crystal & space group & system & theory & remark & result \\
\hline
alpha-Al2O3 & R-3c & Ga on Al's site, charge 0, atom: O with 3 Al at 1.85 to 1.97 Å and 1 Ga at 1.90 Å, 1.9 Å from the defect & PBEsol ΔSCF on r2SCAN geometries & such values missed their lab check & core-level O 1s binding-energy shift (relative to the perfect crystal) 0.06 eV \\
freestanding HfO$_2$ membrane with (111) faces and 8 cation layers, derived from the monoclinic P21/c polymorph & - & uncovered surfaces & r2SCAN+rVV10 & not checked against measurements; the k-mesh can miss a band edge & electron affinity (from the bulk band edge, mean of both faces) 2.84 eV \\
glassy InGaZnO$_4$ & - & Ga atom (bonded to 4 O; 3.93 Å from the defect) at interstitial H (charge -1; as a hydroxyl; nearest metals Ga at 2.4 Å, Zn at 2.7 Å, In at 2.7 Å, Ga at 2.9 Å and Ga at 3.0 Å) & HSE06 on r2SCAN geometries & such values missed their lab check; a learned potential made the glass; metals trap two of the electrons, and in HSE06 such forms are almost never as stable as charge +1; includes a lasting rearrangement of the glass & quadrupole coupling C_Q of ⁷¹Ga 16.7 MHz \\
Si substituting for Sc at the coincidence interface of Al3Sc(111) with O-terminated α-quartz SiO2(0001) & - & substituting for Sc 2.0 Å from the interface plane, one solute atom per 0.87 nm², matched at 3:4 surface cells, rotated by 30°, SiO2 strained by 1.7% and 1.7% & r²SCAN & not checked against measurements; an idealized interface, with no sites tried inside the SiO2; the partner has distorted; a lower structure may exist; the solute relaxes over 1 Å off that site & segregation energy from a substitutional site in bulk Al3Sc (negative if bound) -1.21 eV \\
isolated neutral Fe–Pt atom pair & - & lowest-lying state found, classical elastic scattering, repulsive part of the interaction, Pt initially at rest, vs. Fe lab kinetic energy & scalar-relativistic r2SCAN & not checked against measurements & nuclear stopping cross section (at 129 eV) 184 eV Å²; nuclear stopping cross section (at 386 eV) 362 eV Å²; nuclear stopping cross section (at 1286 eV) 703 eV Å²; nuclear stopping cross section (at 3859 eV) 1180 eV Å² \\
polar orthorhombic ZrO$_2$ (space group 29) with cation-site Mg at 6.25% and compensating O vacancies on 3.12% of the O sublattice & - & unstressed, a single quasi-random Zr$_{30}$Mg$_2$O$_{62}$ supercell, uniform P reversal in which polar and spacer layers trade places & r2SCAN+rVV10 & this method missed its lab check; real films switch at far lower fields & intrinsic coercive field from the path's steepest slope (forward) 7.6 MV/cm; intrinsic coercive field from the path's steepest slope (backward) 3.6 MV/cm \\
NH$_2$/NH-terminated β-Si$_3$N$_4$(0001) (6.0 NH$_2$ nm⁻², 6.0 NH nm⁻²) & - & band of the antisymmetric Mo-C stretch of C bonded to Mo and O (mixed with the skeletal bend at C bonded to Mo and O; 2 modes per cell) at the reacting site after the step Mo(CO)6 → Mo(CO)5* + CO, computational cell 1.5 nm² in area & r2SCAN+rVV10 & not checked against measurements; the product may have lower forms & infrared intensity (per cell, field normal to the surface) 0.2 km/mol \\
OH⁻-induced splitting of SiF$_3$-OSi(OH)F$_2$ (SiO$_2$ model cluster) at its Si–O bond under aqueous conditions & - & 3 extra explicit H2O, [etchant] = 1 M, associative pathway & B3LYP-D4/C-PCM & this method missed its lab check & Gibbs energy rise at 25 °C (between the two points that set ωB97M-V's barrier) 65.4 kJ/mol \\
gas-phase addition of H$_2$O to MoO$_2$F$_2$ to form MoO(OH)$_2$F$_2$ & - & - & ωB97X-D3(BJ) & - & Hirshfeld charge on the Mo in the product 1.07 e \\
[Ga(NO$_3$)(OH)(H$_2$O)$_4$]⁺ in aqueous solution & - & octahedral, singlet, ligand bound by 1 O; ligand, in any protonation state: nitrate & B3LYP-D4/C-PCM with no outer waters & - & highest harmonic wavenumber 3817 cm-1 \\
amorphous In-Ga-Zn-O (In:Ga:Zn = 3:2:1) & - & O atom (bonded to 1 In and 3 Ga; to 1 In and 2 Ga without the defect; 3.09 Å from the defect) at interstitial H (charge -1; as H on metal; nearest metals Ga at 1.6 Å, In at 2.5 Å, In at 2.7 Å, Ga at 3.2 Å and Ga at 3.3 Å) & r²SCAN & not checked against measurements; a learned potential made the glass; usually not the lowest form at this charge; includes a lasting rearrangement of the glass; without the cell's charged background, about 0.2 eV higher per unit of positive charge; with the core hole its sign may differ & initial-state O 1s binding-energy shift (relative to its element's mean in the defect-free film) 0.01 eV; initial-state O 1s binding-energy shift (relative to the same atom without the defect) 0.13 eV \\
reaction 3 Rh(CH2CHCH2)(CO)2(g) + 4 SiH4(g) → Rh3Si4(s) + 3 CH3CHCH2(g) + 6 CO(g) + 13/2 H2(g) & - & - & ωB97M(2) with measured sublimation enthalpies and rev-vdW-DF2's formation energy of the solid & the same calculation in ωB97M-V missed its lab check & reaction enthalpy at 298 K -5.08 eV \\
cubic BN & - & point defect B$_{\mathrm{N}}$, ground-state configuration in each charge state & HSE06 & it may have changed its form; not checked against measurements & change in formation energy at -1% strain under uniaxial stress along [110] in the most favourable orientation (charge -1, Fermi level at the valence band top) -30 meV \\
dissociation of adsorbed cyclo[C(CH$_3$)(SiI$_2$)CHCHCHCH] into adsorbed MeCp and SiI$_2$ on the Si-terminated (011) surface of PtSi (lattice parameters b < a < c) & - & - & r2SCAN+rVV10//rev-vdW-DF2 & not checked against measurements & reaction energy (each species adsorbed separately) 0.41 eV \\
1T-HfSe$_2$ monolayer, free-standing, with one top-side Se point vacancy and one W atom & - & - & HSE06+rVV10 on r2SCAN+rVV10 geometries & the same calculation in r2SCAN+rVV10 missed its lab check & binding energy (at its deepest site, against the free atom, positive if bound) 4.59 eV; energy relative to an adatom on the pristine sheet (at its deepest site) -0.54 eV \\
glassy Ga$_2$O$_3$ & - & O atom (of a hydroxyl; neighbours Ga at 1.94 Å (which has 5 O); H at 0.971 Å; 0.97 Å from the defect) at interstitial H (charge -1; as a hydroxyl; nearest metals Ga at 2.6 Å, Ga at 2.6 Å, Ga at 2.8 Å, Ga at 2.9 Å and Ga at 3.1 Å) & HSE06 ΔSCF on r2SCAN geometries & a learned potential made the glass; metals trap two of the electrons, and in HSE06 such forms are almost never as stable as charge +1; includes a lasting rearrangement of the glass; without the cell's charged background, about 0.2 eV higher per unit of positive charge & core-level O 1s binding-energy shift (relative to its element's mean in the defect-free film) 0.37 eV \\
LuNiSn & Pnma & relaxed using the r2SCAN functional, b the shortest axis and c the longest & r²SCAN & - & ballistic conductance per area (across the (001) plane) 0.345 ×10¹⁵ S/m²; ballistic conductance per area (across the (100) plane) 0.410 ×10¹⁵ S/m²; ballistic conductance per area (across the (010) plane) 0.545 ×10¹⁵ S/m²; ballistic conductance per area (across the (110) plane) 0.505 ×10¹⁵ S/m²; ballistic conductance per area (across the (101) plane) 0.387 ×10¹⁵ S/m²; ballistic conductance per area (across the (011) plane) 0.510 ×10¹⁵ S/m² \\
clean CoSi$_2$(111) with the surface stacking sequence Si/Co/Si & - & surface Co atom (bonded to 7 Si, and to Cl of the adsorbate; 0.5 Å below the adsorbate-free surface's top heavy atom) beside reacted InCl3 (split into Cl2In (on Co and Si) and Cl (on Co and Si)), at a coverage of 0.91/nm² & r2SCAN ΔSCF on r2SCAN+rVV10 geometries & its lab check passed, but had no case like this; other products may be lower & core-level Co 2p3/2 binding-energy shift (relative to the substrate's own line) -0.23 eV; initial-state part of the Co 2p3/2 shift (relative to the substrate's own line) -0.07 eV; final-state (screening) part of the Co 2p3/2 shift (relative to the substrate's own line) -0.16 eV \\
InAl7N8 & Cm & Si on N's site, an ordered alloy, on the 2a site with 4 Al neighbours at a mean 1.94 Å & DD-RSH-CAM & this method missed its lab check on levels & emission width at 300 K (hole capture at charge -1) 0.54 eV \\
amorphous In-Ga-Zn-O (In:Ga:Zn = 1:3:6) & - & O atom (bonded to 1 In and 3 Zn; 3.40 Å from the defect) at an O vacancy (charge +2; the missing O was bonded to 2 Ga and 2 Zn; nearest metals Zn at 2.4 Å, Ga at 2.4 Å, Zn at 2.5 Å, Ga at 3.0 Å and Zn at 3.1 Å) & HSE06 on r2SCAN geometries & such values missed their lab check; a learned potential made the glass & quadrupole coupling C_Q of ¹⁷O 2.76 MHz \\
lone Rh adatom on Rh(111) strained biaxially by −1.5% & - & - & transition-state theory on r2SCAN+rVV10 with PBEsol's prefactor & not checked against measurements; the slab's magnetism may be an artefact & rate per path of hopping in the easiest direction (25 °C) 2.5e+10 s⁻¹; rate per path of hopping in the easiest direction (100 °C) 5.9e+10 s⁻¹ \\
amorphous MoO3 with 4.1 OH per nm² (a model of molybdenum's native oxide) & - & reaction [C2H5O]* + MoCl5 → Cl* + [C2H5O]MoCl4 at a full inhibitor layer of ethanol (bound by EtOH + OH* → C2H5O* + H2O; 3.4 per nm²), 1.46 nm² cell & r2SCAN+rVV10 & not checked against measurements; from a constrained structure, not a true saddle; one patch of a glass that a learned potential made; the products lie above the transition state & transition-state energy (relative to the separated reactants) -0.87 eV \\
a single Ru adatom on Cu(111) & - & - & RPBE & the same calculation in r2SCAN+rVV10 missed its lab check on metal adatoms & adsorption energy from the free atom (negative if bound) -2.733 eV \\
CCH$_2$CH$_2$CCCH$_2$CHC* + O* → CCH$_2$CH$_2$CCCHCHC* + OH* on Ru(0001) & - & - & rev-vdW-DF2 & - & C-H distance in the transition state (breaking bond) 1.47 Å; H-O distance in the transition state (forming bond) 1.18 Å; magnitude of the transition state's imaginary frequency (rigid slab) 1405 cm-1; net Bader charge on the adsorbate in the transition state -1.90 e; zero-point correction to the forward barrier -0.17 eV \\